First-principles data

SCAN gives In8P7N (space group P3m1) (remark: doubtful: it includes the strain energy of another functional's geometry) a ΔE_mix vs. P63mc InN and P63mc InP of 49.03 meV atom⁻¹.

PBEsol gives In4PN3 (space group P6_3mc) a ΔE_mix vs. P63mc InN and P63mc InP of 84.19 meV atom⁻¹.